Simulation summary

Within RPBE ΔSCF on r2SCAN+rVV10 geometries, a Br atom (bonded to Ti, and to 3 Ru of the surface; one of 2 alike) of intact adsorbed TiBr4 on pristine ruthenium (0001) substrate (adsorption density 0.99 nm⁻²) (remark: its lab check passed, but had no case like this; partly dissociated, with a bond stretched by over 18%) is found to have a Br 3d5/2 core-level binding energy relative to E$_{F}$ (calibrated against one experimental peak) of 69.69 eV.
copper cluster (n = 4) on a bare NiAl(110) substrate (lowest-energy 2D structure, lying flat) was studied in r2SCAN+rVV10, where its shortest Cu-Cu internuclear distance in the cluster equals 2.41 angstrom, its minimum distance to surface Ni atoms equals 2.33 angstrom, its total Bader charge of the cluster equals -1.22 e, its sum of the Hirshfeld spin moments of the cluster atoms equals 0.0 Bohr magnetons and its E$_{adh}$, frozen free-cluster reference (positive = bound) equals 8.74 eV.
Within r2SCAN ΔSCF on r2SCAN+rVV10 geometries, a C atom (bonded to 3 H and C; C-C 1.48 Å) of intact adsorbed acetone on bare α-Al2O3(0001) (coverage 0.73 per nm²) is found to have a C 1s binding energy (referenced to the vacuum level of the adsorbate-free surface, calibrated to one measured line) of 290.92 eV.
Within r²SCAN, strontium titanate (Pm-3m) (Pm-3m perovskite, shear plane (001), shear direction [100], all other stresses zero) (remark: in r2SCAN the structure is unstable, or nearly so, even before it's strained) is found to have a bond distance r_Sr–O (bond with the largest elongation, shear strain 17.5%) of 3.021 angstrom, a bond distance r_Sr–O (bond with the largest elongation, shear strain 21%) of 3.079 angstrom, a bond distance r_Sr–O (bond with the largest elongation, shear strain 24.5%) of 3.141 angstrom, a bond distance r_Sr–O (bond with the largest elongation, shear strain 28%) of 3.209 angstrom, a bond distance r_Sr–O (bond with the largest elongation, shear strain 31.5%) of 3.284 angstrom and a bond distance r_Sr–O (bond with the largest elongation, shear strain 35%) of 3.365 angstrom.
Within r2SCAN + Boltzmann transport with a constant mean free path, Ta$_{5}$Ni$_{4}$P$_{4}$ (tantalum nickel phosphide) (I4/m) (relaxed using the r2SCAN functional) (remark: this method missed its lab check) is found to have an ordinary low-field Hall coefficient R$_{H}$ for B ∥ a at 295 K (negative for electrons) of 2.62 ×10⁻¹⁰ m³/C, a low-field ordinary Hall coefficient R$_{H}$ at 295 K for B ∥ c of 2.39 ×10⁻¹⁰ m³/C and a direction-averaged initial slope dρ_H/dB of the ordinary Hall resistivity at 295 K (negative if electron-like) of 2.54 ×10⁻¹⁰ m³/C.
Within RPBE//rev-vdW-DF2, the PtSi(011) surface step from SiH$_{4}$* + F* to SiH$_{3}$* + HF* (terminating layer Si, crystal axes b < a < c) is found to have a ΔE‡ from the separately adsorbed reactants of 1.96 eV.
W-substituted R3m InGaZnO$_{4}$ (In-site fraction 6.25%, dopant density 7.7×10²⁰ cm⁻³) (crystal with Ga and Zn in separate layers, periodic array of neutral dopants, at the undoped r2SCAN lattice, site symmetry 3m, no spin-orbit coupling) was studied in r²SCAN (remark: not checked against measurements; dopant states pin the Fermi level, so the carrier count is an estimate), where its majority-spin energy shift due to doping of the lowest-lying state of the split conduction band bottom equals -0.019 eV, its spectral weight carried by the lowest component of the split majority-spin conduction band edge equals 91 %, its doping-induced conduction band edge shift ΔE$_{c}$ for the second split level from the bottom (majority spin) equals 0.425 eV and its spectral weight of the second-lowest level into which the conduction band edge splits (majority spin) equals 8 %.
Within r2SCAN ΔSCF on r2SCAN+rVV10 geometries, an O atom (in C2H8AlHfO3; bonded to Al and Hf; accepting an H bond from O) of the adsorbed product of the step Hf-O-H* + AlMe3 → Hf-O-AlMe2* + CH4 (earlier: HfCl4 binds at O-H and loses Cl as HCl, then H2O replaces the grafted group's Cl with OH, releasing HCl (three times)) on α-cristobalite SiO$_{2}$(101) with 4.9 Q³ silanols/nm² (adsorption density 0.61 nm⁻²) (remark: not checked against measurements; the product may have lower forms) is found to have an O 1s core-level shift with respect to O bound to 2 H atoms in gaseous H$_{2}$O of -3.88 eV, an O 1s BE shift, initial-state part (reference: O bonded to 2 H in gas-phase H$_{2}$O) of -0.57 eV and an O 1s core-level shift minus its initial-state part, relative to O bonded to 2 H in gas-phase H$_{2}$O of -3.31 eV.
Within a mean-field microkinetic model on rev-vdW-DF2 (worse than guessing on published processes), thermal ALD of RhAl on Al/Rh-terminated RhAl(110) using Rh(acac)3 followed by Al(C$_{2}$H$_{5}$)$_{3}$ (doses: 10 Pa for 2 s then 100 Pa for 10 s, with 5 s purges, acac: acetylacetonate) (remark: this model missed its lab check; the model has no sink for the precursor's carbon, so any that stays limits growth; no growth of RhAl, with solid C favoured; that may be false, as this functional puts deposition too far uphill) is found to have a net Al deposition per ALD cycle at 100 °C of 0.00 atoms/nm² and a net Rh deposition per ALD cycle at 100 °C of 0.00 atoms/nm².
gaseous AlMe2(SiMe3)⁻ (doublet, anion of: dimethyl(trimethylsilyl)aluminium) was studied in ωB97X-D3(BJ), where its ZPVE equals 4.931 eV.
Bi(OtBu)3 adsorbed on bare Cu(111) (associative (non-dissociative) adsorption at 0.67 nm⁻²) was studied in rev-vdW-DF2, where its length of the shortest adsorbate-to-surface Bi-Cu bond equals 2.56 angstrom.
Within PBEsol, the band of the Mo-Cl stretch of Cl bonded to Mo (mixed with the skeletal bend at Hf bonded to seven O; 2 modes per cell) at the reacting site after the step O-H* + MoO2Cl2 → O-MoO2Cl* + HCl on hydroxylated monoclinic HfO2(-111), with 2.3 terminal OH and 2.3 bridging OH per nm² (1.3 nm² cell) (remark: not checked against measurements; the product may have lower forms; less sure, as it couples to atoms that were held) is found to have an IR band intensity per simulation cell (electric field along the surface normal) of 110 km/mol.